{"compound": "rhombohedral Hf₄TaMo₇", "space_group": "R3̄m", "method": "linear response in PBEsol, with spin-orbit coupling", "electron-phonon coupling λ, with spin-orbit coupling": 0.27}